Simulation summary

According to BEEF-vdW, Pt2SnSi2 (P63/mmc) has a near-Fermi-level density of states (DOS, window half-width ≈ 0.2 eV) of 0.320 states/eV per atom. According to DFT (LDA), CFI₃ (#62) (at 3 GPa) has a calculated electronic band gap of 1.62 eV. At the DFT (LDA) level, C16H10ZnN4S4 (C2) (+1% biaxial strain in the (010) plane) (remark: doubtful) shows a me* of 2.58 m_e. According to DFT-PBEsol, CdPbS₄Tl₂ (#121) has a me* of 0.41 m_e.